Calculated properties

We ran HSE06 on C on O's site next to Sc on Hf's site in monoclinic HfO2 (P21/c) (charge +2, spin 1/2, on the O site with 3 Hf at a mean 2.08 Å, about C1 symmetry, nucleus: C with 2 O at 1.37 to 1.42 Å, 2 Hf at 2.29 to 2.44 Å and 1 Sc at 2.65 Å, part of the defect and with the most spin) and found that its principal ¹³C hyperfine coupling constant of smallest magnitude is 21.1 MHz, its middle principal component of the carbon-13 HFC tensor (ordered by magnitude) is 23.9 MHz, its ¹³C hyperfine tensor eigenvalue with the largest absolute value is 200 MHz and its core-polarization contribution to the ¹³C isotropic hyperfine coupling constant is -65.5 MHz.

We ran r²SCAN on TaAl3 (No. 139) (D022 structure, under a constant hydrostatic pressure of 8 GPa, in tension along [100], other stresses relaxed, stress and strain counted from the hydrostatic state) and found that its true stress in tension at 1% strain is 2.52 GPa, its true stress in tension at 2.5% strain is 6.27 GPa, its true stress in tension at 5% strain is 12.3 GPa, its true stress in tension at 7.5% strain is 17.7 GPa, its true stress in tension at 10% strain is 22.2 GPa and its true stress in tension at 12.5% strain is 25.7 GPa.